Computed values

The band of the O-H stretch of hydrogen-bonded OH bonded to Si (one mode per cell) at the reacting site before the step O-MoCl3(OH)* + H2O → O-MoCl2(OH)2* + HCl (earlier: MoCl5 binds at O-H and loses Cl as HCl, then H2O replaces the grafted group's Cl with OH, releasing HCl) on (101) surface of α-cristobalite SiO2 with 4.9 Q³ silanols/nm² (cell area 1.6 nm²) was studied in r²SCAN+rVV10 (remark: not checked against measurements), where its infrared band strength per cell for out-of-plane polarisation equals 120 km/mol.